Pb3CdTe4 (P4/mmm) by DFT (r2SCAN) -> computed band gap 0.00 eV
CSi9 (I-4m2) by DFT-PBE -> bulk modulus 99 GPa
Ba2YNbO6 (Fm-3m), -0.5% biaxial strain in the (111) plane by DFT-PBE -> lowest optical phonon at the zone centre (negative if imaginary) -92.98 cm⁻¹
FeNi2 (Cmcm) by DFT (LDA) (remark: doubtful: it includes the strain energy of another functional's geometry) -> energy relative to the I4/mmm order -11.22 meV/atom
CdCl2-type manganese(II) chloride by rev-vdW-DF2 (remark: not the ground state) -> volume 22.4 Å³/atom
ZrGeSi2O8 (C2), under biaxial strain of -4.5% in the (100) plane, other dimensions fixed by GLLB-SC -> computed band gap 7.80 eV
FeN (iron mononitride) (I4/mmm) by r2SCAN+rVV10 -> magnetic moment 0.00 μB/atom
CaCdHg6S8 (P-42m) by HSE06@PBE -> computed band gap 1.00 eV
ReO3-type aluminum fluoride, +3% axial strain in the [001] direction by DFT-PBEsol -> density 2.901 g/cm³, mean distance to the nearest neighbour 1.813 Å, shortest distance from F to its first shell of neighbours 1.798 Å, longest distance from F to its first shell of neighbours 1.858 Å, mean transverse strain -0.319 % [experiment: unstrained AlF3 (R-3c): density 3.197 g/cm³ (293 K)]
Al7P3As2Sb2 (R3m), -1.5% biaxial strain in the (0001) plane by DFT (r2SCAN) -> strain normal to the (0001) plane 0.736 %
ordered Mg0.2Zn0.8O (I-4m2) by AM05 (remark: doubtful: it includes the strain energy of another functional's geometry) -> formation energy -1.60 eV/atom
MoWRu4Co2 (P-6m2), (0001) plane strained biaxially by +2% by PET-OMat-S (machine-learned potential) -> energy relative to the unstrained cell 13.63 meV/atom, mean in-plane stress, positive in tension 7.581 GPa